First-principles data

Crystal, Space group, Method, Result
Al12CdO19, "P6_3/mmc, No. 194", G0W0 with the Bethe-Salpeter equation (from r²SCAN), theoretical optical gap by G0W0 and the Bethe-Salpeter equation 3.83 eV; energy of the lowest direct exciton by G0W0 and the Bethe-Salpeter equation 3.83 eV; binding energy of the lowest singlet exciton on G0W0's levels 0.838 eV
sodium tellurate(IV) (Na2TeO3), "P2_1/c, No. 14", G0W0 with the Bethe-Salpeter equation (from r²SCAN), theoretical optical gap by G0W0 and the Bethe-Salpeter equation 4.81 eV; energy of the lowest direct exciton by G0W0 and the Bethe-Salpeter equation 4.87 eV; theoretical binding energy of the exciton that the optical gap counts 0.75 eV